{"compound": "Sc5Ni4Ir", "space_group": "P4/mmm", "method": "r2SCAN meta-GGA", "Bader volume averaged over Sc sites [Å3]": 10.5, "Bader volume averaged over Ni sites [Å3]": 20.2, "Bader volume averaged over Ir sites [Å3]": 24.3}
{"compound": "Al1 Mg1 Pt1", "space_group": "Pnma, no. 62", "method": "r2SCAN meta-GGA", "volume-specific absorption cross-section σ_abs/V of a small sphere in H₂O (400–700 nm) [μm²/μm³]": 24, "volume-specific absorption cross-section σ_abs/V of a small sphere in H₂O (700–1350 nm) [μm²/μm³]": 3.2}
{"compound": "Li2 Mg1 S4 Si1", "space_group": "Pmn2_1, no. 31", "method": "r2SCAN meta-GGA", "energy offset between the first and second valence bands [eV]": 0.10}
{"compound": "Ag1 C2 O6 Tl2", "space_group": "C2/m, no. 12", "method": "r2SCAN meta-GGA", "Ag-projected spin moment magnitude from a calculation with spin-orbit coupling [μ_B]": 0.26}
{"compound": "Zr6MnP2", "space_group": "P-62m", "method": "r2SCAN meta-GGA", "electric field gradient Vzz at Mn [×10²¹ V/m²]": 2.49, "asymmetry parameter of the electric field gradient at Mn": 0.02, "modulus of the manganese nuclear quadrupole coupling e²Qq/h [MHz]": 19.9, "highest zero-field quadrupole resonance frequency of the Mn nuclei [MHz]": 5.96, "electric field gradient Vzz at P [×10²¹ V/m²]": 0.30, "asymmetry parameter of the electric field gradient at P": 0.07}
{"compound": "Ag1 Pt8 Y3", "space_group": "R3m, no. 160", "method": "r2SCAN meta-GGA", "unscreened free-carrier plasma energy ħω_p [eV]": 3.96, "lowest of the three principal unscreened plasma energies [eV]": 3.90, "percentage of solar radiation absorbed by an opaque slab [%]": 39, "VLT (10 nm film) [%]": 17, "hyperbolic bandwidth [eV]": 0.00, "average interband ε₂ between 800 and 2500 nm": 40}
{"compound": "F6 K1 Ni1 Pb1", "space_group": "P312, no. 149", "method": "r2SCAN+U", "energy above the ground-state hull [meV/atom]": 118, "calculated density [g/cc]": 4.45, "energy of formation including the spin-orbit interaction [eV/atom]": -2.367}
{"compound": "Au1 La2 Ni1", "space_group": "P2_1/m, no. 11", "method": "r2SCAN meta-GGA", "spectral reflectance R(λ) at 450 nm [%]": 53, "spectral reflectance R(λ) at 550 nm [%]": 53, "spectral reflectance R(λ) at 633 nm [%]": 57, "spectral reflectance R(λ) at 650 nm [%]": 57}